Calculated properties

PbF2 [Fm-3m]
functional: r2SCAN meta-GGA
high-frequency dielectric constant ε∞ (r2SCAN): 3.19
observed: electronic permittivity = 2.9 (fluorite, approximate value)